Calculated properties

a Ga dangling bond (backed by three N) with added H near the interface of SiO2 on GaN(1-100), 0.6 Å into the GaN from interface 1 / HSE06 (remark: one site in one model; a lower structure may be missing; not checked against measurements) / binding energy (positive if bound) relative to interstitial H 5.7 Å into the GaN (Fermi level at the CBM of GaN) 2.73 eV